a-InGaZnO4 (cooling rate 270 K/ps), In atom (bonded to 5 O; 3.39 Å from the defect) at an O vacancy holding one H (charge +1; as H on metal; the missing O was bonded to 1 In, 1 Ga and 2 Zn; nearest metals Zn at 1.6 Å, In at 2.2 Å, Zn at 2.6 Å, Ga at 3.1 Å and In at 3.4 Å)
functional: LAK on r2SCAN geometries
remark: such values missed their lab check, which had only other elements; a learned potential made the glass; includes a lasting rearrangement of the glass; the sign means little, as η is near 1
C_Q (e²qQ/h) of ¹¹⁵In: -117 MHz